VCrB₄ [P6/mmm, hexagonal] by r2SCAN meta-GGA => Ep,mid/Ep,max of the three principal plasma energies 1, solar absorptance of a flat surface 40 %, visible light transmittance of a film 10 nm thick 25 %, negative of the ratio of the real to the imaginary part of the permittivity at 633 nm 0.21, reflectance R at λ = 633 nm 59 %, reflectance difference between polarizations at 633 nm 9 points
Nb₃P [P4₂/n, tetragonal] by r2SCAN meta-GGA => Ep,mid/Ep,max of the three principal plasma energies 0.98, solar absorptance of a flat surface 38 %, visible light transmittance of a film 10 nm thick 17 %, negative of the ratio of the real to the imaginary part of the permittivity at 633 nm 0.01, reflectance R at λ = 633 nm 59 %, reflectance difference between polarizations at 633 nm 0 points
Zr₂Cd [I4/mmm, tetragonal] by r2SCAN meta-GGA => Ep,mid/Ep,max of the three principal plasma energies 1, solar absorptance of a flat surface 40 %, visible light transmittance of a film 10 nm thick 23 %, negative of the ratio of the real to the imaginary part of the permittivity at 350 nm 0.18, reflectance R at λ = 350 nm 50 %, reflectance difference between polarizations at 350 nm 24 points
C15b Laves phase MgCu₄Sn by r2SCAN meta-GGA => Ep,mid/Ep,max of the three principal plasma energies 1, solar absorptance of a flat surface 33 %, visible light transmittance of a film 10 nm thick 14 %, negative of the ratio of the real to the imaginary part of the permittivity at 633 nm 0.72, reflectance R at λ = 633 nm 76 %, reflectance difference between polarizations at 633 nm 0 points
NaIn₂Ga [Pnma, orthorhombic] by r2SCAN+rVV10 => Ep,mid/Ep,max of the three principal plasma energies 0.91, solar absorptance of a flat surface 32 %, visible light transmittance of a film 10 nm thick 12 %, negative of the ratio of the real to the imaginary part of the permittivity at 633 nm 0.23, reflectance R at λ = 633 nm 67 %, reflectance difference between polarizations at 633 nm 5 points
InHf₃N₂ [P6₃/mmc, hexagonal] by r2SCAN meta-GGA => Ep,mid/Ep,max of the three principal plasma energies 1, solar absorptance of a flat surface 42 %, visible light transmittance of a film 200 nm thick 0.00 %, negative of the ratio of the real to the imaginary part of the permittivity at 555 nm 0.40, reflectance R at λ = 555 nm 62 %, reflectance difference between polarizations at 555 nm 4 points
ScCoGa₅ [P4/mmm, tetragonal] by r2SCAN meta-GGA => Ep,mid/Ep,max of the three principal plasma energies 1, solar absorptance of a flat surface 43 %, visible light transmittance of a film 200 nm thick 0.00 %, negative of the ratio of the real to the imaginary part of the permittivity at 555 nm 0.00, reflectance R at λ = 555 nm 54 %, reflectance difference between polarizations at 555 nm 7 points
Hf₂TiN [P6₃/mmc, hexagonal] by r2SCAN meta-GGA => Ep,mid/Ep,max of the three principal plasma energies 1, solar absorptance of a flat surface 49 %, visible light transmittance of a film 10 nm thick 27 %, negative of the ratio of the real to the imaginary part of the permittivity at 633 nm 0.00, reflectance R at λ = 633 nm 48 %, reflectance difference between polarizations at 633 nm 7 points
Hf3Zr9O4 [R32] by r2SCAN meta-GGA => Ep,mid/Ep,max of the three principal plasma energies 0.62, solar absorptance of a flat surface 46 %, visible light transmittance of a film 10 nm thick 23 %, negative of the ratio of the real to the imaginary part of the permittivity at 633 nm 0.00, reflectance R at λ = 633 nm 52 %, reflectance difference between polarizations at 633 nm 8 points
Zr₃O [P6₃22, hexagonal] by r2SCAN meta-GGA => Ep,mid/Ep,max of the three principal plasma energies 0.56, solar absorptance of a flat surface 45 %, visible light transmittance of a film 200 nm thick 0.00 %, negative of the ratio of the real to the imaginary part of the permittivity at 555 nm 0.00, reflectance R at λ = 555 nm 54 %, reflectance difference between polarizations at 555 nm 2 points
Hf5Ge3 [P63/mcm] by r2SCAN meta-GGA => Ep,mid/Ep,max of the three principal plasma energies 0.66, solar absorptance of a flat surface 48 %, visible light transmittance of a film 10 nm thick 21 %, negative of the ratio of the real to the imaginary part of the permittivity at 250 nm 0.00, reflectance R at λ = 250 nm 39 %, reflectance difference between polarizations at 250 nm 8 points
PrSn2 [Cmmm] by r2SCAN meta-GGA => Ep,mid/Ep,max of the three principal plasma energies 0.95, solar absorptance of a flat surface 40 %, visible light transmittance of a film 10 nm thick 24 %, negative of the ratio of the real to the imaginary part of the permittivity at 633 nm 0.17, reflectance R at λ = 633 nm 57 %, reflectance difference between polarizations at 633 nm 3 points
PtGaGe [F-43m] by r2SCAN meta-GGA => Ep,mid/Ep,max of the three principal plasma energies 1, solar absorptance of a flat surface 35 %, visible light transmittance of a film 10 nm thick 30 %, negative of the ratio of the real to the imaginary part of the permittivity at 633 nm 0.40, reflectance R at λ = 633 nm 59 %, reflectance difference between polarizations at 633 nm 0 points
TmIr₃Ge₇ [R-3c, rhombohedral], wavelength: 920, thickness: 10 by r2SCAN meta-GGA (remark: only rough, in a semimetal) => Ep,mid/Ep,max of the three principal plasma energies 1
antiperovskite La3AlN [Pm-3m] by r2SCAN meta-GGA => Ep,mid/Ep,max of the three principal plasma energies 1, solar absorptance of a flat surface 45 %, visible light transmittance of a film 10 nm thick 32 %, negative of the ratio of the real to the imaginary part of the permittivity at 633 nm 0.48, reflectance R at λ = 633 nm 63 %, reflectance difference between polarizations at 633 nm 0 points
NP-LaPdSn by r2SCAN meta-GGA => Ep,mid/Ep,max of the three principal plasma energies 0.88, solar absorptance of a flat surface 50 %, visible light transmittance of a film 200 nm thick 0.00 %, negative of the ratio of the real to the imaginary part of the permittivity at 555 nm 0.00, reflectance R at λ = 555 nm 48 %, reflectance difference between polarizations at 555 nm 7 points
chalcopyrite cadmium tin arsenide by r2SCAN+rVV10 (remark: only rough, in a semimetal) => Ep,mid/Ep,max of the three principal plasma energies 0.79
La4Pt2Bi [Cmcm] by r2SCAN+rVV10 => Ep,mid/Ep,max of the three principal plasma energies 0.96, solar absorptance of a flat surface 49 %, visible light transmittance of a film 200 nm thick 0.00 %, negative of the ratio of the real to the imaginary part of the permittivity at 555 nm 0.00, reflectance R at λ = 555 nm 39 %, reflectance difference between polarizations at 555 nm 4 points
Ho₂MnSi₂ [C2/m, monoclinic] by r2SCAN meta-GGA (remark: only rough, in a semimetal) => Ep,mid/Ep,max of the three principal plasma energies 0.69
ordered W₀.₂₅Mo₀.₇₅ [Fm-3m, cubic] by r2SCAN meta-GGA => Ep,mid/Ep,max of the three principal plasma energies 1, solar absorptance of a flat surface 35 %, visible light transmittance of a film 200 nm thick 0.00 %, negative of the ratio of the real to the imaginary part of the permittivity at 555 nm 0.00, reflectance R at λ = 555 nm 56 %, reflectance difference between polarizations at 555 nm 0 points
PuSb (plutonium monoantimonide) [P4/mmm, tetragonal] by r2SCAN meta-GGA => Ep,mid/Ep,max of the three principal plasma energies 0.37, solar absorptance of a flat surface 52 %, visible light transmittance of a film 10 nm thick 28 %, negative of the ratio of the real to the imaginary part of the permittivity at 300 nm 0.02, reflectance R at λ = 300 nm 50 %, reflectance difference between polarizations at 300 nm 13 points
Sc₅Zr₅Ga₆ [Amm2, orthorhombic] by r2SCAN meta-GGA => Ep,mid/Ep,max of the three principal plasma energies 0.95, solar absorptance of a flat surface 45 %, visible light transmittance of a film 10 nm thick 27 %, negative of the ratio of the real to the imaginary part of the permittivity at 633 nm 0.13, reflectance R at λ = 633 nm 56 %, reflectance difference between polarizations at 633 nm 5 points
Sc₄Zn₃Ga [Im-3m, cubic] by r2SCAN meta-GGA => Ep,mid/Ep,max of the three principal plasma energies 1, solar absorptance of a flat surface 48 %, visible light transmittance of a film 10 nm thick 25 %, negative of the ratio of the real to the imaginary part of the permittivity at 633 nm 0.00, reflectance R at λ = 633 nm 54 %, reflectance difference between polarizations at 633 nm 0 points
MAX-phase Ti₂GaC by r2SCAN meta-GGA => Ep,mid/Ep,max of the three principal plasma energies 1, solar absorptance of a flat surface 48 %, visible light transmittance of a film 200 nm thick 0.00 %, negative of the ratio of the real to the imaginary part of the permittivity at 555 nm 0.00, reflectance R at λ = 555 nm 50 %, reflectance difference between polarizations at 555 nm 7 points
A15 V3As [Pm-3n] by r2SCAN meta-GGA => Ep,mid/Ep,max of the three principal plasma energies 1, solar absorptance of a flat surface 37 %, visible light transmittance of a film 10 nm thick 12 %, negative of the ratio of the real to the imaginary part of the permittivity at 633 nm 0.00, reflectance R at λ = 633 nm 63 %, reflectance difference between polarizations at 633 nm 0 points
Sc₆CoSb₂ [P-62m, hexagonal] by r2SCAN+rVV10 => Ep,mid/Ep,max of the three principal plasma energies 0.54, solar absorptance of a flat surface 52 %, visible light transmittance of a film 200 nm thick 0.00 %, negative of the ratio of the real to the imaginary part of the permittivity at 555 nm 0.00, reflectance R at λ = 555 nm 42 %, reflectance difference between polarizations at 555 nm 4 points
Ir₃Pt [R-3m, rhombohedral] by r2SCAN meta-GGA => Ep,mid/Ep,max of the three principal plasma energies 1, solar absorptance of a flat surface 19 %, visible light transmittance of a film 10 nm thick 11 %, negative of the ratio of the real to the imaginary part of the permittivity at 633 nm 0.75, reflectance R at λ = 633 nm 76 %, reflectance difference between polarizations at 633 nm 2 points
Sc₂SbTe [R-3m, rhombohedral] by r2SCAN meta-GGA => Ep,mid/Ep,max of the three principal plasma energies 1, solar absorptance of a flat surface 60 %, visible light transmittance of a film 10 nm thick 42 %, negative of the ratio of the real to the imaginary part of the permittivity at 633 nm 0.00, reflectance R at λ = 633 nm 33 %, reflectance difference between polarizations at 633 nm 0 points
Ru₂Si [Pnma, orthorhombic] by r2SCAN meta-GGA => Ep,mid/Ep,max of the three principal plasma energies 0.75, solar absorptance of a flat surface 37 %, visible light transmittance of a film 10 nm thick 14 %, negative of the ratio of the real to the imaginary part of the permittivity at 633 nm 0.02, reflectance R at λ = 633 nm 61 %, reflectance difference between polarizations at 633 nm 5 points
CaAl₄ [I4/mmm, tetragonal] by r2SCAN meta-GGA => Ep,mid/Ep,max of the three principal plasma energies 1, solar absorptance of a flat surface 39 %, visible light transmittance of a film 10 nm thick 12 %, negative of the ratio of the real to the imaginary part of the permittivity at 633 nm 0.00, reflectance R at λ = 633 nm 60 %, reflectance difference between polarizations at 633 nm 5 points
CaCu5-type YFe₅ by r2SCAN meta-GGA => Ep,mid/Ep,max of the three principal plasma energies 0.96, solar absorptance of a flat surface 41 %, visible light transmittance of a film 200 nm thick 0.00 %, negative of the ratio of the real to the imaginary part of the permittivity at 555 nm 0.08, reflectance R at λ = 555 nm 53 %, reflectance difference between polarizations at 555 nm 0 points
C40 VSi2 [P6422] by r2SCAN meta-GGA => Ep,mid/Ep,max of the three principal plasma energies 0.67, solar absorptance of a flat surface 51 %, visible light transmittance of a film 10 nm thick 21 %, negative of the ratio of the real to the imaginary part of the permittivity at 633 nm 0.00, reflectance R at λ = 633 nm 51 %, reflectance difference between polarizations at 633 nm 6 points